Calculated properties

When one F atom replacing one O atom in amorphous In-Ga-Zn oxide (In:Ga:Zn atomic ratio 3:1:2) (replacing O that had bonds to Ga (1.85 Å), Zn (2.02 and 2.05 Å) and In (2.11 Å), n-type limit (E_F at CBM), ½F2 and ½O2 reservoirs) is calculated with r²SCAN (remark: a learned potential made the glass; not checked against measurements; one site in one model; in a larger cell the conduction band may take its electrons; the ion has left its site, so it's more like an interstitial near a neutral vacancy; includes a lasting rearrangement of the glass), the defect formation energy E^f[X^q] for q = -1 is 0.75 eV.
When the substitutional Si-S pair (both on Cu sites) in Cu (copper) [Fm-3m] (d = 5.24 Å vs 5.05 Å on the ideal lattice, 1 host neighbor in common, 108-site cell) is calculated with r²SCAN, the change in relaxation volume upon pair formation is -0.1 Å^3, the largest displacement among the host lattice atoms is 0.07 Å, the net Bader charge of silicon is 0.13 e, the shortest silicon-copper distance is 2.48 Å, the Si off-site displacement is 0.04 Å and the net Bader charge of sulfur is -0.75 e.